crystal  symmetry  theory  volume [Å³ per atom]
Cs2Ge2O3Se2  P-43m  HSE06 hybrid DFT  33